* an isolated pair of neutral Cr and Mn atoms, lowest electronic state found, head-on collision, by centre-of-mass energy: scalar-relativistic LDA (remark: not checked against measurements) minimum interatomic separation R$_{min}$ in a collision at 1000 eV 0.508 Å, minimum interatomic separation R$_{min}$ in a collision at 3000 eV 0.3451 Å
* bare C54-TiSi$_2$(001) slab, reaction HfCpCl3 → HfCl3* + C5H5* (HfCpCl3 = trichloro(cyclopentadienyl)hafnium), surface cell area 1.57 nm², p = 10 Pa: transition-state theory on rev-vdW-DF2//r2SCAN+rVV10 (remark: this method missed its lab check on sticking probabilities; a higher saddle may lie on the way; includes a rearrangement of the surface; other bonds change too; the product can fall back, so it assumes a further step that takes 1 s; the slab has a lower form; with estimated vibrations) log10 of net reaction events per site per second at 150 °C, disregarding competing reactions 3.4, log10 of net reaction events per site per second at 250 °C, disregarding competing reactions 2.9, log10 of net reaction events per site per second at 350 °C, disregarding competing reactions 2.5, log10 of net reaction events per site per second at 450 °C, disregarding competing reactions 2.3
* IrH(PF$_3$)* on Al/Ir-terminated IrAl(110): r2SCAN+rVV10//rev-vdW-DF2 (remark: the same calculation in rev-vdW-DF2 missed its lab check) ΔE$_{form}$ (ref. Ir(s), HF(g), PH$_3$(g), H$_2$(g)) -2.98 eV
* β-Si$_3$N$_4$(0001) surface terminated with 6.0 NH$_2$ and 6.0 NH per nm², band of the antisymmetric N-H stretch of weakly hydrogen-bonded NH2 bonded to Si (2 modes per cell) at the reacting site after the step N-H* + Hf(MeCp)2Me(OMe) → N-Hf(MeCp)2(OMe)* + CH4, 1.5 nm² surface cell: r2SCAN+rVV10 (remark: such values missed their lab check in r2SCAN+rVV10; the product may have lower forms) harmonic vibrational frequency of the band's lowest mode 3588 cm-1, harmonic vibrational frequency of the band's highest mode 3599 cm-1
* non-crystalline InGaZnO$_4$, O atom (bonded to 1 In, 1 Ga and 1 Zn; 3.84 Å from the defect) at interstitial H (charge -1; as H on metal; nearest metals In at 1.8 Å, Zn at 2.0 Å, In at 2.2 Å, In at 2.7 Å and Zn at 2.8 Å): HSE06 on r2SCAN geometries (remark: such values missed their lab check; a learned potential made the glass; usually not the lowest form at this charge) ¹⁷O quadrupolar coupling constant C_Q 5.21 MHz
* gaseous In(vinyl)2⁻, anion of: divinylindium: ωB97M-V//ωB97X-D3(BJ) lowest-energy spin multiplicity 1
* clean (100) surface of TiN, reaction AlMe3 → C3H8Al* + H* (by C-H scission, with the H going to the surface's N; AlMe3 = trimethylaluminium), surface cell area 1.16 nm²: RPBE//r2SCAN+rVV10 (remark: r2SCAN+rVV10 missed its lab check on barriers) activation barrier from the adsorbed state 1.55 eV, transition-state energy referenced to the reactants at infinite separation 1.05 eV
* amorphous TiO$_2$ with 4.1 OH per 100 Å² of surface, TiCl4 adsorbed on a full inhibitor layer of aniline (bound by aniline + OH* → C6H6N* + H2O; 2.7 per nm²), surface cell area 1.46 nm², p = 10 Pa: transition-state theory on rev-vdW-DF2//r2SCAN+rVV10 (remark: not checked against measurements; one patch of a glass that a learned potential made; with estimated vibrations) log10 of the equilibrium site occupancy (fraction of sites) by the intact molecule at 250 °C, neglecting reactions 0.0
* gas-phase ion-pair formation e⁻ + Hf(CH2tBu)Cl3 → Hf(CH2tBu)Cl2⁺ (rearranged) + Cl⁻ + e⁻: r2SCAN-D4//ωB97X-D3(BJ) (remark: not checked against measurements) thermochemical onset at 0 K 7.91 eV
* gaseous i-C4H10, name: isobutane: binary-encounter-Bethe (BEB) theory on Hartree-Fock orbitals with an ωB97M-V threshold (remark: not checked against measurements) electron energy at the ionization cross section maximum 75 eV
* oxygen vacancy in 1:3:2 amorphous In-Ga-Zn oxide (In:Ga:Zn cation ratio), average over samples: HSE06 (relaxed in HSE06) + transition-state theory with r2SCAN prefactors (remark: a learned potential made the glass; not checked against measurements) lg(D / cm² s⁻¹) at 100 °C, Fermi level at E$_C$, with trapping at charge 0 -27.1, lg(D / cm² s⁻¹) at 200 °C, Fermi level at E$_C$, with trapping at charge 0 -21.6, lg(D / cm² s⁻¹) at 300 °C, Fermi level at E$_C$, with trapping at charge 0 -18.0, lg(D / cm² s⁻¹) at 400 °C, Fermi level at E$_C$, with trapping at charge 0 -15.5
* H_i near the HfO$_2$/SiO$_2$/Si$_{0.75}$Ge$_{0.25}$(001) interface (Si$_{0.75}$Ge$_{0.25}$ strained to Si), Si$_{0.75}$Ge$_{0.25}$ side of interface 4 with SiO$_2$ (lower Si$_{0.75}$Ge$_{0.25}$(001) face), distance 6.6 Å, bonded neighbors 2 Si for charge +1 and 1 Si for charge -1: DFT-HSE06 (remark: one site in one model; shallow levels aren't counted) q(E$_F$ = E$_{VBM}$), Si$_{0.75}$Ge$_{0.25}$ 1 e, most stable defect charge when the Fermi energy is at the bottom of the Si$_{0.75}$Ge$_{0.25}$ conduction band -1 e
* TiAl (P4/mmm), free-standing 0.76 nm diameter [110] nanowire, indices of the four-atom cell, 8 atoms per repeat, as Al4Ti4: DFT-r2SCAN (remark: magnetic here, unlike the bulk, perhaps spuriously) average bond length change upon relaxation from the ideal cut -1.9 %, maximum transverse internuclear separation d$_{max}$ in the wire 6.0 Å
* CNH$_2$* → CNH* + H* on Hf/N-terminated HfN(100): r2SCAN+rVV10//rev-vdW-DF2 (remark: not checked against measurements; the program warned about an electronic state) reaction energy for separately adsorbed reactants and products -1.12 eV
* amorphous HfO$_2$ with 6.7 OH per 100 Å² of surface, reaction Ru(dmpd)2 → Ru(dmpd)* + dmpd* (Ru(dmpd)2 = bis(2,4-dimethylpentadienyl)ruthenium), surface cell area 1.19 nm²: rev-vdW-DF2//r2SCAN+rVV10 (remark: r2SCAN+rVV10 missed its lab check on barriers; a lower path may exist; crowded by its periodic images; one patch of a glass that a learned potential made; other bonds change too; the saddle may be that of another motion) activation barrier from the adsorbed state 3.05 eV, transition-state energy referenced to the reactants at infinite separation 1.84 eV
* gaseous Ru(CO)3(PF3)⁺, cation of: tricarbonyl(trifluorophosphine)ruthenium: ωB97M-V//ωB97X-D3(BJ) lowest-energy spin multiplicity 2
* CH2CHCHC adsorbed on Pt(111): rev-vdW-DF2 Bader net charge Q$_{ads}$ -0.07 e, work function change upon adsorption at one adsorbate per 1.29 nm² -0.78 eV, highest harmonic vibrational frequency of the adsorbate 3059 cm-1
* H$_2$ adsorbate on the clean (111) surface of copper, coverage 1.14 per nm², reacted: split into 2 × H (on Cu), 1 H-H bond opened: rev-vdW-DF2 (remark: the same calculation in r2SCAN+rVV10 missed its lab check; other products may be lower) energy of reactive adsorption from the gas phase, negative for exothermic adsorption -0.07 eV
* Si dangling bond backed by two Si and one O near the SiO$_2$/Si$_{0.75}$Ge$_{0.25}$(001) interface, with the Si$_{0.75}$Ge$_{0.25}$ strained to Si, 0.7 Å into the Si0.75Ge0.25 from interface 2, total charge 0, reaction: Si-H + H′2 → Si-H′ + HH′: r2SCAN+rVV10 (remark: one path at one site in one model; the products have a lower arrangement; the same calculation in HSE06 missed its lab check) activation energy of the reverse reaction 1.33 eV, energy change of the reaction (products minus reactants) 0.14 eV
* gaseous AlMe3(thf), thf: tetrahydrofuran: PBE0-D3(BJ) Al-L bond length (L bound through C) 1.984 Å, Al-L bond length (L bound through O) 1.991 Å, IAO partial charge of the central Al atom 1.09 e, atoms-in-molecules (AIM) charge of the central Al atom 2.36 e
* subsurface O interstitial at the Al-terminated Al$_3$Ti(110) surface, adsorbate density 10.0 O nm⁻² (7/cell), lowest-energy subsurface position of the weakest-bound atom for depths down to 2.15 Å, remaining adsorbates on the surface: rev-vdW-DF2 (remark: the layer reconstructs the surface, and other reconstructions may be lower; metastable, as a structure with another adatom moved lies lower) lowest of three vibrational eigenfrequencies with only the O atom free to move 255 cm-1, ν$_{mid}$(O) (middle of 3 modes, fixed host) 344 cm-1, highest of three vibrational eigenfrequencies with only the O atom free to move 524 cm-1
* diamond cubic Si (Fd$\bar{3}$m, No. 227), Sn$_\text{Si}$-C$_\text{i}$ complex, charge -1, spin 1/2, about Cs symmetry, nucleus: Si with 1 C at 1.76 Å and 2 Si at 2.29 Å, with the most spin: DFT-HSE06 (remark: probably depends on the cell's size; the isotropic part lacks core polarization) eigenvalue of A(²⁹Si) closest to zero -109 MHz, ²⁹Si principal hyperfine coupling constant (intermediate in magnitude) -110 MHz, ²⁹Si HF tensor principal value A$_{ii}$ (largest in magnitude) -217 MHz
* dehydrated amorphous SiO$_2$ with strained, exposed Si sites and 1.4 free OH/nm², Br atom (bonded to Si of the surface; accepting an H bond from O) of reacted HfBr4 (split into Br3Hf (on O and Si) and Br (on Si)), adsorption density 0.69 nm⁻²: r2SCAN ΔSCF on r2SCAN+rVV10 geometries (remark: its lab check passed, but had no case like this; one small patch, and a learned potential made the glass; the surface is metastable, as it has a lower form; other products may be lower) E$_B$(Br 3d5/2) (adsorbate-free surface E$_{vac}$ = 0, calibrated to one experimental line) 75.88 eV
* MoO$_2$(NH$_3$)Br$_2$* → MoO$_2$Br$_2$* + NH$_3$* on the Mo/N-terminated β-Mo$_2$N(001) surface: rev-vdW-DF2 (remark: this method missed its lab check) activation barrier relative to the adsorbed reactant 0.88 eV
* amorphous In-Ga-Zn oxide (In:Ga:Zn = 1:1:4), O atom (bonded to 1 Ga and 2 Zn; 2.30 Å from the defect) at an O vacancy (charge +2; the missing O was bonded to 1 In and 3 Zn; nearest metals In at 1.6 Å, Zn at 2.5 Å, Zn at 2.5 Å, Zn at 2.7 Å and Ga at 3.0 Å): HSE06 on r2SCAN geometries (remark: such values missed their lab check; a learned potential made the glass) ¹⁷O quadrupolar coupling constant C_Q 4.97 MHz
* gaseous RuO2, name: ruthenium dioxide: binary-encounter-Bethe (BEB) theory on Hartree-Fock orbitals with an ωB97M-V threshold (remark: not checked against measurements; its ionization threshold is unsure; Hartree-Fock's electronic state may differ from DFT's) total electron impact ionisation cross-section at 12 eV 0.123 Å², total electron impact ionisation cross-section at 15 eV 0.669 Å², total electron impact ionisation cross-section at 20 eV 2.09 Å², total electron impact ionisation cross-section at 30 eV 4.29 Å², total electron impact ionisation cross-section at 50 eV 6.31 Å², total electron impact ionisation cross-section at 70 eV 6.99 Å²
* O$_2$* dissociation to 2 O* on C$_2$H$_5$/Ru(10$\bar{1}$5) at a coverage of 5.9 C$_2$H$_5$/nm², supercell area of 1.35 nm²: harmonic transition-state theory on rev-vdW-DF2 (remark: this method missed its lab check on clean surfaces' barriers; it may split as it lands; the layer has a lower arrangement that the search missed; the layer rearranges into a higher form than its reference, and a lower one may exist; the search may have missed a lower arrangement of the layer) decadic logarithm of the forward rate coefficient in s⁻¹ at 200 °C 12.3, decadic logarithm of the forward rate coefficient in s⁻¹ at 300 °C 12.5, decadic logarithm of the forward rate coefficient in s⁻¹ at 400 °C 12.6
* SiCl$_2$(NCO)⁻ + Cl dissociation channel of isolated SiCl$_3$(NCO)⁻: ωB97M-V//ωB97X-D3(BJ) (remark: not checked against measurements) ΔE$_{diss}$(0 K) 2.49 eV
* gas-phase reaction BiH2(NHtBu) → BiH2(NH2) + Me2C=CH2: ωB97M-V//PBE0-D3(BJ) (remark: not checked against measurements) reaction enthalpy ΔH$_r$ at T = 298 K 63.5 kJ mol⁻¹, reaction free energy at 298 K and 1 bar 9 kJ mol⁻¹, reaction free energy at 500 K and 1 bar -29 kJ mol⁻¹, reaction free energy at 700 K and 1 bar -66 kJ mol⁻¹
* O vacancy holding two H in amorphous In-Ga-Zn oxide (In:Ga:Zn = 3:2:1), site-averaged value: DFT-HSE06 (remark: a learned potential made the glass; not checked against measurements; the RPA puts such levels lower in energy) charge-state transition level (0/+2) under the CBM -0.74 eV, thermodynamic transition level ε(+2/0) measured downwards from the CBM, after any downhill hop in each charge state -0.68 eV
* gas-phase ion-pair formation e⁻ + Hf(OMe)4(AsH3) → Hf(OMe)3(AsH3)⁺ + OCH3⁻ + e⁻: ωB97M-V//ωB97X-D3(BJ) (remark: not checked against measurements) thermochemical onset at 0 K 8.12 eV
* near-interfacial V_O in an amorphous Al$_2$O$_3$/InGa$_3$Zn$_2$O$_8$ bilayer, both layers amorphous, 0.4 Å into the amorphous Al2O3 from interface 2, at a site bonded to 2 Al + 1 Ga + 1 In, Fermi level at the VBM of amorphous InGa3Zn2O8, against O2 molecules: DFT-r2SCAN (remark: one site in one model; not checked against measurements) E$_{form}$(q = +1) 3.82 eV